Q: What does RPBE on r2SCAN geometries give for one impact of a neutral 35 eV Ar atom on amorphous SiO<sub>2</sub> with 4.1 Si-CH<sub>3</sub> per nm² (incident along the normal, on a line that passes 0.98 Å from H 1.2 Å above the top and 1.54 Å from H 1.4 Å above the top, slab at 0 K, at the moment of the greatest force on the projectile) (remark: not checked against measurements; one trajectory, not a mean; a learned potential made the glass)?
A: The P.E. w.r.t. the resting slab and a non-interacting projectile is 11.70 eV.